Crystal  Symmetry  System  Functional  Remark  Substitutional energy [eV]
monoclinic Hf4S2Se5Te  No. 6  Sb substitutional on Se (SbSe) (site 4 of 5), 1-in-20 replacement  rVV10  doubtful  2.47